First-principles data

- Ga on AlN(10-10): r²SCAN with HSE06 band edges (remark: this method failed its lab check) electron barrier 2.35 eV, hole barrier 3.26 eV
- CuPd(110) on MoB2(10−14) (rhombohedral MoB2 structure): r²SCAN+rVV10 work of separation 3.46 J/m², work of adhesion (at most twice the metal's surface energy) 3.46 J/m², contact angle 39 degrees, spacing 1.84 Å
- In$_{0.3125}$Al$_{0.6875}$As$_{0.25}$Sb$_{0.75}$/GaSb heterojunction, coherently strained to (001)-oriented GaSb: HSE06 + spin-orbit coupling electron barrier from the first layer into the second -0.339 eV, hole barrier from the first layer into the second -0.364 eV, calculated first layer's gap 1.292 eV, calculated second layer's gap 0.589 eV
- Cu(111) on CoSi(110) (FeSi structure): r²SCAN+rVV10 work of separation 3.05 J/m², work of adhesion (at most twice the metal's surface energy) 3.05 J/m², contact angle 50 degrees, spacing 1.60 Å
- RhIn on top of GaAs (001): r²SCAN with HSE06 band edges (remark: this method failed its lab check) electron barrier 0.60 eV, hole barrier 0.62 eV
- tetragonal LaOBr (001) grown on hexagonal WN (10$\bar{1}$0): r²SCAN+rVV10 (remark: an idealized interface; this method failed its lab check) inverse interface capacitance with relaxed ions 6.1 m²/F, added equivalent oxide thickness with relaxed ions 2.1 Å
- vertical HfSSe/Mo$_{0.75}$W$_{0.25}$Se$_2$ heterostructure of monolayers: r²SCAN+rVV10 with HSE06 band edges (remark: this method failed a lab check: barrier for holes) hole barrier from the lower sheet into the upper 0.637 eV
- cubic PrPt$_2$ (110) grown on cubic PbSe (110): r²SCAN+rVV10 (remark: this method failed a lab check: work of separation) work of separation 1.74 J/m²
- amorphous Al0.7Y0.3O0.91N0.39 on 4H-SiC: r²SCAN with hybrid band edges (remark: a learned potential made the glass) hole barrier 1.354 eV
- La (111)/W-terminated W$_2$B (001) stack: r²SCAN+rVV10 work of separation 3.28 J/m², work of adhesion (at most twice the metal's surface energy) 1.70 J/m², contact angle 0 degrees, spacing 2.48 Å
- F-43m CdS(100) on P43212 ZnP2(001): r²SCAN+rVV10 work of separation 0.53 J/m², shortest distance across 2.38 Å, interface dipole 0.03 eV
- Hf$_5$Si$_3$ on top of Si (110), with Ti segregated at the interface: r²SCAN with HSE06 band edges (remark: this method failed its lab check) electron barrier 0.43 eV, hole barrier 0.68 eV
- MoSi$_2$N$_4$ monolayer in contact with Rh (110): r²SCAN+rVV10 with HSE06 band edges (remark: this method failed a lab check: a barrier's change between two contacts, against spectra) electron barrier 0.204 eV, hole barrier 2.173 eV
- hexagonal Zr$_3$Al$_3$C$_5$ (0001) grown on tetragonal ScPO$_4$ (100): r²SCAN+rVV10 (remark: this method failed a lab check: work of separation) work of separation 1.59 J/m²
- orthorhombic Mo$_2$C (010) grown on monoclinic Te$_2$O$_5$ (001): r²SCAN+rVV10 shortest distance across 1.87 Å, interface dipole -1.21 eV
- hexagonal NbN (10$\bar{1}$0) grown on orthorhombic MgTe$_2$O$_5$ (010): r²SCAN+rVV10 (remark: this method failed a lab check: work of separation) work of separation 0.63 J/m²